- diamond cubic Si, Tc substitutional (Tc$_{Si}$), charge +1, spin 1, about Td symmetry, nucleus: Tc with 4 Si at 2.41 to 2.42 Å, part of the defect and with the most spin: DD-PBE0 on HSE06 geometries (remark: not fully relaxed) integrated spin magnetization in the atom's Voronoi volume 1.692 electrons